DFT results

Within LAK, Mo₂Si [P3̄1m] is found to have a density of states within about 0.2 eV of the Fermi level of 0.404 states/eV per atom.

AlNiLa [C2/m] was studied in DFT (r2SCAN), where its density of states within about 0.2 eV of the Fermi level equals 0.455 states/eV per atom, its shear modulus (Hill average) equals 33.69 GPa, its Young's modulus (Hill average) equals 86.76 GPa, its Poisson's ratio (Hill average) equals 0.288, its longitudinal speed of sound in a polycrystal equals 4.356 km/s and its transverse speed of sound in a polycrystal equals 2.379 km/s.

Al₅Cu₃Pt₂ [P4/mmm] (+3.6% [110] uniaxial strain, lateral dimensions fixed) was studied in r2SCAN-L, where its density of states within about 0.2 eV of the Fermi level equals 0.280 states/eV per atom.

Ni₃Pt₄Os [I4/mmm] was studied in BEEF-vdW, where its density of states within about 0.2 eV of the Fermi level equals 1.592 states/eV per atom, its spin polarisation near the Fermi level equals -36.71 % and its largest spin moment on one atom equals 0.651 μB.

Within DFT-PBEsol, Hf4FeAl2O [P-3m1] is found to have a density of states within about 0.2 eV of the Fermi level of 0.592 states/eV per atom, a spin polarisation near the Fermi level of -4.68 % and a largest spin moment on one atom of 0.265 μB.

Within optB88-vdW, TlTiBr₆ [R3̄] is found to have a density of states within about 0.2 eV of the Fermi level of 0.578 states/eV per atom.

PtNi3Ge2Si2 [Pm] was studied in DFT-PBEsol, where its density of states within about 0.2 eV of the Fermi level equals 0.297 states/eV per atom.

WNb₃O₆ [R3] was studied in DFT-PBEsol, where its density of states within about 0.2 eV of the Fermi level equals 0.649 states/eV per atom.

Within hybrid DFT (HSE06), Zn₄AuHf [P6/mmm] (-2.4% [0001] uniaxial strain) is found to have a density of states within about 0.2 eV of the Fermi level of 0.280 states/eV per atom.

Within r2SCAN+rVV10, TiK₂N₂ [P3̄m1] (+2.4% isotropic strain within the (0001) plane) is found to have a density of states within about 0.2 eV of the Fermi level of 0.479 states/eV per atom, an energy relative to the unstrained cell of 11.51 meV/atom and a mean in-plane stress, positive in tension of 4.142 GPa.

Within DFT (r2SCAN), Nb₆Ta [I4/mmm] (+1.6% isotropic strain within the (001) plane) is found to have a density of states within about 0.2 eV of the Fermi level of 1.500 states/eV per atom and a mean in-plane stress, positive in tension of 3.431 GPa.

Pd3S [Cmcm] (-3% uniaxial strain along [100]) was studied in DFT (r2SCAN), where its density of states within about 0.2 eV of the Fermi level equals 0.331 states/eV per atom, its energy relative to the unstrained cell equals 6.866 meV/atom and its uniaxial stress, positive in tension equals -4.973 GPa.